Computed values

Gold in an interstitial position in 4H-SiC (4H polytype, charge 0, spin 1/2, about C1 symmetry, nucleus: Si with 4 C at 1.81 to 1.90 Å, 2.69 Å from the atom with the most spin) was studied in HSE06 (remark: this charge is never the stable one; the isotropic part lacks core polarization), where its isotropic HFCC of ²⁹Si equals -20.8 MHz and its axial component b of the ²⁹Si hyperfine tensor (A∥ = a + 2b) equals -0.74 MHz.